DFT results

[r2SCAN meta-GGA] Cd2GeSi3As4 (P1): atomic volume = 23.4 A^3/atom
[r2SCAN meta-GGA] ZrTi2Si2 (zirconium titanium silicide) (I4/mmm): net spin moment = 0.00 μB per atom
[r2SCAN meta-GGA] Mg3Sc2Si3O12 (I-42d): atomic volume = 10.5 A^3/atom
[HSE06 hybrid DFT] CdSO4 (Cmcm): theoretical min. direct gap = 5.42 eV
[r2SCAN meta-GGA] Cs3TaO4 (cesium tantalum oxide) (I-42m): atomic volume = 26.0 A^3/atom
[G0W0 from r2SCAN, before the exciton] ZnNH (Cc): theoretical QP gap Eg (G₀W₀, no e–h interaction) = 2.51 eV
[r2SCANh] BC8N (R3m): theoretical energy gap = 4.66 eV
[HSEsol] Al2BAs3 (Cc): formation energy per atom = -0.33 eV/atom